{"formula": "Co₇Cu", "sg": "Fm-3m, No. 225", "case": "Au replacing Cu (AuCu), 1 of 4 replaced", "xc": "PBEsol", "average DOS within approximately ±0.4 eV of the Fermi level [states/eV per atom]": 1.150, "spin polarisation of the electronic states near the Fermi level [%]": -66.83, "total spin magnetic moment of the cell [μ_B]": 45.36, "largest atomic spin magnetic moment [μ_B]": 1.667}
{"formula": "B2 ruthenium aluminide", "xc": "r2SCAN+rVV10", "average DOS within approximately ±0.4 eV of the Fermi level [states/eV per atom]": 0.735}
{"formula": "L12 TiRh₃", "case": "Bi replacing Ti (BiTi), 1 of 8 replaced", "xc": "MS0", "average DOS within approximately ±0.4 eV of the Fermi level [states/eV per atom]": 0.734}
{"formula": "ZrNb₃C₃", "sg": "R3m, No. 160", "case": "Ti replacing Zr (TiZr), 1 of 4 replaced", "xc": "PBEsol", "average DOS within approximately ±0.4 eV of the Fermi level [states/eV per atom]": 0.548}
{"formula": "Pt3Ag2", "sg": "R-3m", "xc": "BEEF-vdW", "average DOS within approximately ±0.4 eV of the Fermi level [states/eV per atom]": 0.815}
{"formula": "Zr₃TiVGe₃", "sg": "P-31m, No. 162", "case": "Sb replacing Ge (Sb_Ge), 1 of 12 replaced", "xc": "PBEsol", "average DOS within approximately ±0.4 eV of the Fermi level [states/eV per atom]": 0.634}
{"formula": "MgAu5Ag2", "sg": "C2/m", "case": "Cd substituting for Mg, 1 in 4", "xc": "r2SCAN+SOC", "average DOS within approximately ±0.4 eV of the Fermi level [states/eV per atom]": 0.278}
{"formula": "Nb₂W₄C₃N₃", "sg": "P3m1, No. 156", "case": "Ta replacing Nb (TaNb) (next to 6 C), Ta doping level: 25%", "xc": "LDA", "average DOS within approximately ±0.4 eV of the Fermi level [states/eV per atom]": 0.273}